First-principles data

alpha-aluminium oxide, Ta atom occupying an Al lattice site (TaAl), charge 0, spin 1, about C3 symmetry, nucleus: Al with 6 O at 1.84 to 1.97 Å, 2.85 Å from the atom with the most spin, mean of 3 alike
functional: HSE06
²⁷Al quadrupolar coupling constant: -2.18 MHz
η_EFG: 0.54
Voronoi spin population of the atom: 0.007 electrons
p contribution to the site's PAW-sphere spin magnetisation: -0.001 electrons
d contribution to the site's PAW-sphere spin magnetisation: 0.002 electrons

monoclinic hafnium dioxide, Y-Sc pair (YHf–ScHf), charge -1, spin 1/2, about C1 symmetry, nucleus: O with 3 Hf at 2.04 to 2.18 Å, 2.7 Å from the atom with the most spin
functional: PBEsol on HSE06 geometries
remark: this charge is never the stable one; the sign means little, as η is near 1
nuclear quadrupole coupling constant of ¹⁷O: -1.41 MHz

zircon-type hafnium orthosilicate, Sc atom occupying a Si lattice site (ScSi), at the chemical-potential limit giving the lowest formation energy, Δμ(Sc) = -8.01 eV, Δμ(Si) = -7.1 eV (elemental references)
functional: r²SCAN with HSE06 band edges
remark: not converged with the cell's size; not checked against measurements
charge-state +2 formation energy (E_F at the VB maximum): 2.09 eV
charge-state -1 formation energy (E_F at the VB maximum): 5.54 eV
formation energy with the Fermi level at midgap: 1.92 eV

Bi3SbTe6 (space group R-3m), interstitial Ru (Ru_{i}), ordered phase of the alloy
functional: DD-RSH-CAM
remark: a lower state may be missing; spin-orbit coupling matters here, and is left out; less sure for a partly filled d or f shell; a charge may not be stable; this method missed its lab check
(+2/0) charge transition level above the VBM: 0.27 eV
(+2/0) charge transition level below the CBM: 0.30 eV

amorphous In-Ga mixed oxide with a molar In-to-Ga ratio of 2:1, O atom (bonded to 3 In and 1 Ga; 3.25 Å from the defect) at an O vacancy holding one H (charge -1; as H on metal; the missing O was bonded to 1 In and 2 Ga; nearest metals Ga at 1.8 Å, Ga at 2.0 Å, In at 2.4 Å, Ga at 2.8 Å and In at 3.1 Å)
functional: r2SCAN
remark: not checked against measurements; a learned potential made the glass; it may ionize in a larger cell; metals trap two of the electrons, and in HSE06 such forms are almost never as stable as charge +1; without the cell's charged background, about 0.2 eV higher per unit of positive charge; with the core hole its sign may differ
O 1s binding energy shift in the initial-state approximation, relative to the O mean in the pristine film: 0.26 eV
change in the atom's initial-state O 1s binding energy on introducing the defect: -0.26 eV

gaseous HfI, name: hafnium monoiodide
functional: binary-encounter-Bethe (BEB) theory on G0W0 levels//ωB97X-D3(BJ)
remark: not checked against measurements
electron-impact total ionization cross section (TICS) at 50 eV: 12.6 Å²
electron-impact total ionization cross section (TICS) at 70 eV: 12.0 Å²
electron-impact total ionization cross section (TICS) at 100 eV: 10.8 Å²
electron-impact total ionization cross section (TICS) at 200 eV: 7.76 Å²
electron-impact total ionization cross section (TICS) at 500 eV: 4.25 Å²
electron-impact total ionization cross section (TICS) at 1000 eV: 2.50 Å²

reaction Hf(N(CH3)2)2Cp(NH)* → Hf(HN(CH3)2)(N(CH3)2)CpN* on Hf/N-terminated HfN(100)
functional: rev-vdW-DF2
remark: the barrier may be far too high, as the path may not begin at the reactant's lowest pose; further bonds break past the saddle
nitrogen-hydrogen distance in the activated complex (bond being broken): 1.21 Å
N-H bond length in the transition state (forming bond): 1.40 Å
absolute value of the transition-state imaginary frequency, frozen slab: 988 cm-1
net Bader charge of the adsorbate at the transition state: -1.02 e
zero-point vibrational energy correction to the forward reaction barrier: -0.14 eV

reaction MoCp(CO)2(NO)* → Mo(cyclo[CCHCHCHCH])(CO)2(NO)* + H* on Mo(110) precovered with 6.8 O per nm², A = 1.75 nm²
functional: harmonic transition-state theory on rev-vdW-DF2
remark: this method missed its lab check on clean surfaces' barriers; the barrier may be too high, as the path starts above the reactants' lowest state; may be too fast, as any rise to the separated fragments isn't counted
log10(s_r) at 300 °C, with s_r the reactive sticking coefficient without blocking by the layer: 0.0

hydroxylated (0001) surface of hexagonal La2O3 with 10.0 OH groups per nm², surface O atom (bonded to 3 La, and to Si of the adsorbate; 0.2 Å below the adsorbate-free surface's top heavy atom) beside the adsorbed product of the step O-H* + Si2Cl6 → O-Si(SiCl3)Cl2* + HCl (SiCl3 = trichlorosilyl), 0.83 nm⁻² coverage
functional: r²SCAN on r²SCAN+rVV10 geometries
remark: one of several forms of this termination; the surface is metastable, as it has a lower form; the product may have lower forms; a little less sure, as it converged slowly
net Bader charge of the core-ionized oxygen atom, core-hole charge included: -0.90 e

Re diffusion along the coincidence interface of Mo(110) with β-Si3N4(0001), 15:2 coincidence cell, rotation angle 19.5°, Si3N4 strained by 3.6% and 1.5%
functional: PBEsol
remark: the same calculation in r2SCAN missed its lab check; an idealized interface
ΔE for moving the solute from its most stable bulk Mo site to the segregation site (negative = downhill): -0.45 eV

nickel disilicide (space group Fm-3m), P on Si's site near Si on Ni's site
functional: PBEsol + defect scattering theory
remark: not checked against measurements; the real crystal may never be dilute in its defects
dρ_0/dc (c → 0): 20.2 μΩ cm per at.%

neutral aqueous hydrolysis of In(OH)2(H2O)–PH2 (a cluster mimicking InP) at the In–P bond, no extra explicit H2O, [etchant] = 1 M, hydrolytic pathway
functional: r²SCAN-D4/SMD//B3LYP-D4
remark: this method missed its lab check; includes the metal's uptake of water; the metal may hold too few waters
relative Gibbs energy of transition state 1 with respect to the separated reactants, 2 H transfers, at 25 °C: 85.5 kJ mol⁻¹
G_rel of the intermediate (bond retained, no new ligand but H₂O on the metal, T = 25 °C, isolated reactants as zero): 35.3 kJ mol⁻¹
Gibbs free energy of TS2 (In–P bond cleavage) relative to the separated reactants at 25 °C: 50.7 kJ mol⁻¹

amorphous phase of In-Ga-Zn-O with 3:2:1 cation stoichiometry, O atom (bonded to 2 In and 2 Zn; 3.81 Å from the defect) at an O vacancy holding one H (charge +1; as H on metal; the missing O was bonded to 2 In, 1 Ga and 1 Zn; nearest metals In at 2.0 Å, In at 2.1 Å, Ga at 2.7 Å, Zn at 2.9 Å and Zn at 3.0 Å)
functional: r2SCAN
remark: such values missed their lab check; a learned potential made the glass
C_Q (e²qQ/h) of ¹⁷O: 2.27 MHz
quadrupolar asymmetry: 0.09

amorphous InGaZnO4 surface model (OH coverage = 6.9 nm⁻²), band of the Ga-O stretch of O bonded to Ga and Si (mixed with the Si-O stretch of O bonded to Ga and Si; one mode per cell) at the reacting site before the step O-SiH3* + H2O → O-SiH2(OH)* + H2 (earlier: SiH3(NiPr2) binds at O-H and loses NiPr2 as HNiPr2), simulation cell of 1.2 nm²
functional: PBEsol
remark: one small patch, and a learned potential made the glass
average length of the stretching bonds: 1.796 Å

ruthenium metal (space group P63/mmc), random substitution of ruthenium by indium, 3.1 defects per 100 lattice sites
functional: PBEsol
typical nearest-neighbour In–In separation: 3.72 Å
typical nearest-neighbor distance from In to Ru: 2.70 Å
typical nearest-neighbour Ru–Ru separation: 2.59 Å

bare W(110), C atom (in CH3Al; bonded to 3 H and Al) of the adsorbed product of the step AlMe2* → AlMe* + Me* (earlier: AlMe3 monomer dissociates at its bond to Me), coverage 0.88 per nm²
functional: r²SCAN ΔSCF on r²SCAN+rVV10 geometries
remark: not checked against measurements; the product may have lower forms; a charge-transfer final state, so the main line may lie higher
C 1s CLS (reference: C bonded to 3 H and Al in TMAl gas, WF of the adsorbate-free surface added): -1.19 eV
final-state (screening) part of the C 1s shift (relative to C bonded to 3 H and Al in gaseous AlMe3, after adding the adsorbate-free surface's work function): -2.13 eV

interstitial H near the interface of SiO2 on relaxed Si0.75Ge0.25(001), 5.8 Å deep in the amorphous SiO2 measured from interface #2, number of bonds: 1 to O for charge +1 e, 1 to Si for charge -1 e
functional: HISS
remark: one site in one model; its depth differs with its charge; the same calculation in HSE06 missed its lab check
U_eff = E(q+1) + E(q−1) − 2E(q) at q = 0: -1.17 eV

amorphous phase of In-Ga-Zn-O with 1:3:2 cation stoichiometry, Ga atom (with a share of the trapped electrons; neighbours O at 1.91, 1.91 and 1.98 Å; nearest metal In at 2.68 Å; 2.96 Å from the defect) at interstitial H (charge -1; as a hydroxyl; nearest metals Ga at 2.4 Å, Zn at 2.4 Å, In at 2.7 Å, Ga at 3.0 Å and Ga at 3.0 Å)
functional: r²SCAN ΔSCF
remark: not checked against measurements; a learned potential made the glass; metals trap two of the electrons, and in HSE06 such forms are almost never as stable as charge +1; without the cell's charged background, about 0.2 eV higher per unit of positive charge
Ga 2p XPS binding energy shift vs. the mean over Ga atoms in the defect-free film: -0.71 eV

amorphous SiOCN (hydrogen content 11 at.%, cell composition Si40O40N18C10H14), reaction Si-O + H2S → Si-SH + H-O of one molecule with one Si-O bond, lowest of all such bonds tested
functional: r²SCAN on r²SCAN+rVV10 geometries
remark: the same calculation in r2SCAN+rVV10 missed its lab check on reaction energies; the glass is a bond-switching model
ΔE_r with respect to the isolated gas molecule and the empty glass host (exothermic if < 0): 0.11 eV

amorphous Ga-Zn mixed oxide with a molar Ga-to-Zn ratio of 5:1, O atom (bonded to 2 Ga and 1 Zn; 2.56 Å from the defect) at an O vacancy with one H 2.2 Å away (charge -1; as H on metal; the missing O was bonded to 2 Ga and 1 Zn; the metals nearest to the vacant site are Ga at 1.6 Å, Ga at 1.7 Å, Zn at 2.4 Å, Ga at 3.0 Å and Ga at 3.1 Å)
functional: LAK on r²SCAN geometries
remark: such values missed their lab check; a learned potential made the glass; metals trap two of the electrons; the sign means little, as η is near 1
C_Q (e²qQ/h) of ¹⁷O: -3.88 MHz

RP Ca5Zr4O13, zero applied stress
functional: HSE06 on r²SCAN+rVV10 geometries
remark: not checked against measurements
ΔE vs. 4 CaZrO3 (perovskite) + 1 CaO (rock salt): 189.8 meV per formula unit

vacant indium site near the boundary between the Al2O3 overlayer and arsenic-terminated In0.5Ga0.5As(001), in In0.5Ga0.5As, 8.4 Å off interface 2, lower face (001) of In0.5Ga0.5As terminated by As against Al2O3, bonded to 4 As
functional: HSE06
remark: one site in one model; the defect moves or rebonds away from this site
total spin moment in charge state +2: 1 μ_B
shortest As-As distance across the vacancy in charge state +2: 2.47 Å
Hirshfeld spin on the main spin-bearing atom, In, q = +2: 0.32 μ_B

4H-carborundum, Sc-O pair (ScSi–OC), hk configuration, C(h) and Si(k) sites, total magnetic moment 1 μ_B for q = 0 and 0 μ_B for q = -1
functional: HISS
remark: such values missed their lab check
full width at half maximum of the emission band at 0 K for hole capture at charge -1: 0.49 eV

hydrogen-passivated Si(100)-2×1 surface with a single H on every dimer atom, O atom (in C5H7CuO2; bonded to C and Cu; one of 2 alike) of the adsorbed product of the step Si-H* + Cu(acac)2 → Si-Cu(acac)* + Hacac, 0.85 nm⁻² coverage
functional: HSE06 ΔSCF on r²SCAN+rVV10 geometries
remark: not checked against measurements; the product may have lower forms
E_B(O 1s) − E_B(O 1s of O bonded to 2 H in gas-phase H2O): -4.29 eV